{"formula": "platinum at the Σ9 (114)[11̄0] symmetric tilt grain boundary in bcc molybdenum", "case": "area per solute atom of 0.84 nm²", "xc": "RPBE", "remark": "the same calculation in r2SCAN missed its lab check", "E_seg,min (from a bulk Mo substitutional site, negative if bound) [eV]": -1.25}